PdSi in No. 62, 0.2 atomic percent excess palladium by r2SCAN + dilute-defect thermodynamics (remark: this method missed its lab check on diffusion in compounds; a lower path may exist) → effective activation energy for Pd vacancy-mediated diffusion along the a axis at 300 °C (formation + migration) 3.91 eV, effective activation energy for diffusion along a via the Pd antisite-vacancy pair at 300 °C (formation + migration) 1.35 eV, effective activation energy for diffusion along a via the Si antisite-vacancy pair at 300 °C (formation + migration) 6.68 eV, effective diffusion activation energy parallel to a at 300 °C, divacancy mechanism, including formation and migration terms 2.43 eV, effective diffusion activation energy E$_a$ at 300 °C, Si self-interstitial mechanism, a direction, sum of formation and migration energies 4.33 eV